## tetragonal BaSrCu2S2F2 (space group P4mm), electrons as charge carriers
HSE06 with spin–orbit coupling results
thermoelectric power at 600 K and a carrier density of 1e+18 cm⁻³: -575 μV/K
thermoelectric power at 600 K and a carrier density of 1e+19 cm⁻³: -377 μV/K
thermoelectric power at 600 K and a carrier density of 1e+20 cm⁻³: -183 μV/K
thermoelectric power at 600 K and a carrier density of 1e+21 cm⁻³: -42 μV/K

## monoclinic Sr2ScNbO6 (space group C2/m), electrons as charge carriers
HSE06 with spin–orbit coupling results
thermoelectric power at 600 K and a carrier density of 1e+18 cm⁻³: -686 μV/K
thermoelectric power at 600 K and a carrier density of 1e+19 cm⁻³: -489 μV/K
thermoelectric power at 600 K and a carrier density of 1e+20 cm⁻³: -300 μV/K
thermoelectric power at 600 K and a carrier density of 1e+21 cm⁻³: -142 μV/K

## β-Ag3VO4, p-type carriers
HSE06 with spin–orbit coupling results
thermoelectric power at 600 K and a carrier density of 1e+18 cm⁻³: 758 μV/K
thermoelectric power at 600 K and a carrier density of 1e+19 cm⁻³: 560 μV/K
thermoelectric power at 600 K and a carrier density of 1e+20 cm⁻³: 363 μV/K
thermoelectric power at 600 K and a carrier density of 1e+21 cm⁻³: 174 μV/K

## orthorhombic Ag2SnSiTe4 (space group Fmm2), p-type carriers
r2SCAN with spin–orbit coupling results
remark: The undoped crystal's own electrons and holes change the coefficient by 10 μV/K or more up to 10¹⁸ per cm³ at 600 K and up to 10¹⁹ at 900 K, and the second set's often at heavier doping and lower temperature too. Those values, of which some even have their sign reversed, hang on the gap, and on giving electrons and holes the same relaxation time. r2SCAN usually makes a gap too narrow. HSE06 gives these bands a gap of 0.70 eV
thermoelectric power at 600 K and a carrier density of 1e+18 cm⁻³: 358 μV/K
thermoelectric power at 600 K and a carrier density of 1e+19 cm⁻³: 417 μV/K
thermoelectric power at 600 K and a carrier density of 1e+20 cm⁻³: 234 μV/K
thermoelectric power at 600 K and a carrier density of 1e+21 cm⁻³: 90 μV/K